r²SCAN gives hexagonal Fe3GaSn2 [P6/mmm] a nearest neighbours (Fe–Fe) of 2.57 Å, a nearest neighbours (Fe–Ga) of 2.57 Å and a nearest neighbours (Fe–Sn) of 2.70 Å.
r²SCAN gives orthorhombic La5ScMg6 [Cmmm] a nearest neighbours (Sc–Mg) of 3.21 Å and a nearest neighbours (La–Mg) of 3.32 Å.
r2SCAN+rVV10 gives tetragonal K4TlCl5 [I4/m] a nearest neighbours (K–Cl) of 3.10 Å and a nearest neighbours (Tl–Cl) of 3.13 Å.
r²SCAN gives tetragonal Ni6GaSe2 [I4mm] a nearest neighbours (Ni–Se) of 2.28 Å, a nearest neighbours (Ni–Ni) of 2.50 Å and a nearest neighbours (Ni–Ga) of 2.51 Å.